DFT results

r²SCAN+rVV10 gives monoclinic KCeBr5 in C2/c, monoclinic a hole mass (along a) of 2.7 m_e, a hole mass (along b) of 3.6 m_e and a hole mass (normal to the ab plane) of 10 m_e.
r²SCAN+rVV10 predicts that monoclinic C10H19Cl2N5O2 in P21, monoclinic has a hole mass (along a) of 8.6 m_e and a hole mass (along b) of 25 m_e.
r²SCAN+rVV10 gives Rb2CaSn2Se4 in C2/m a hole mass (along b) of 0.28 m_e, a hole mass (at 6° from a) of 0.85 m_e and a hole mass (at 6° from the normal to the ab plane) of 9.1 m_e.
r2SCAN meta-GGA predicts that trigonal MgGaIO6 in P-31c, trigonal has a hole mass (in the ab plane) of 18 m_e and a hole mass (along c) of 3.6 m_e.